With r2SCAN+rVV10, we obtain for a neutral P atom on N's site in clean GaN(000-1) with a 2×2 Ga-adatom reconstruction (1.05 nm² cell) a mean length of the P atom's bonds to the host (in the top atomic layer (a site that bears an adatom)) of 2.34 Å, a mean length of the P atom's bonds to the host (in the top atomic layer (a threefold site)) of 2.26 Å, a mean length of the P atom's bonds to the host (in the third atomic layer) of 2.28 Å and a mean length of the P atom's bonds to the host (in the fifth atomic layer) of 2.21 Å.